| compound | space group | method | mean density of states in a window of roughly ±0.4 eV centred on E$_{F}$ [states/eV per atom] | spin polarisation in the vicinity of the Fermi level [%] | maximum atom-resolved spin moment [μ_B] |
|---|---|---|---|---|---|
| tetragonal FeRu$_{4}$Hf$_{3}$ | #123 | v2-sregTM | 0.380 | 9.63 | 3.246 |